Calculated properties

r²SCAN predicts that CaB2C2 (space group I4/mcm) has a net magnetization of 0.00 Bohr magnetons per atom.

r2SCAN+rVV10 predicts that ordered In0.5Al0.5F3 (space group R-3) has a net magnetization of 0.00 Bohr magnetons per atom.

vdW-DF3-opt2 gives La2BiBr2 (space group R-3m) a net magnetization of 0.00 Bohr magnetons per atom.

GGA-PBEsol predicts that LuPdAg2 (space group P4/mmm) has a net magnetization of 0.00 Bohr magnetons per atom.

r²SCAN predicts that ThIrSn (space group P-62m) has a net magnetization of 0.00 Bohr magnetons per atom.

r²SCAN predicts that Cu6ZnGa (space group Fm-3m) has a net magnetization of 0.00 Bohr magnetons per atom.

r2SCAN+rVV10 gives ordered LiHf0.5Zr0.5Sb (space group P-4m2) a net magnetization of 0.00 Bohr magnetons per atom.

r²SCAN predicts that TaRh2B (space group Pnma) has a net magnetization of 0.00 Bohr magnetons per atom.

r2SCAN+rVV10 gives Al(CN)3 (space group Fm-3m) a net magnetization of 0.00 Bohr magnetons per atom.

r²SCAN predicts that PtIn (space group Pnma) has a net magnetization of 0.00 Bohr magnetons per atom.

r2SCAN+D4 predicts that SiTe (space group R-3m) has a net magnetization of 0.00 Bohr magnetons per atom.

GGA-PBE gives BaScGe (space group I4/mmm) a net magnetization of 0.00 Bohr magnetons per atom.

r²SCAN gives NpBi2 (space group Cmce) a net magnetization of 0.00 Bohr magnetons per atom.

r²SCAN predicts that Cs6LaSc(AsO4)4 (space group Pm) has a net magnetization of 0.00 Bohr magnetons per atom.

r2SCAN+rVV10 predicts that Cs2CuHSe2 (space group C2/m) has a net magnetization of 0.00 Bohr magnetons per atom.

GGA-PBE predicts that PdB (space group P6_3/mmc) has a net magnetization of 0.00 Bohr magnetons per atom.